When the initial uptake of bis(ethylcyclopentadienyl)ruthenium with no inhibitor on bare WC(0001), ending in W versus methylated amorphous SiO2 (a model of SiOCH), with 2.8 Si-CH3 and 1.4 OH per nm² (P_prec = 10 Pa) is calculated with transition-state theory on optB88-vdW//r2SCAN+rVV10 (no better than guessing on published processes) (remark: r2SCAN+rVV10 missed its lab check on sticking probabilities; first steps on ideal surfaces, not a film's selectivity; one patch of a glass that a learned potential made; the slab may have a lower form; this approach missed its lab check on selectivity; uptake on SiOCH may be too high; uptake on WC(0001) may be too high), the log10 of the uptake rate on WC(0001) over that on SiOCH at 250 °C is 14.7 and the log10 of the uptake rate on WC(0001) over that on SiOCH at 350 °C is 12.4.